Calculated properties

[r2SCAN + Landauer transport] CsCl-type NiAl bicrystal with Co-for-Ni substitution at its Σ5 (210)[001] symmetric tilt boundary, solute coverage of 2.73 nm⁻² (remark: this method missed its lab check on pure metals' clean boundaries; the solute hardly binds there; the solute's site lies off the boundary plane; what a magnetic solute adds depends strongly on the functional; the functionals differ on the solute's moment; may not be converged): added area-specific resistance vs. the undoped boundary = 0.197 fΩ m², resistance-area product = 1.01 fΩ m², mean electron reflection probability = 50.8 %, Landauer conductance divided by cross-sectional area = 0.5007 ×10¹⁵ S/m²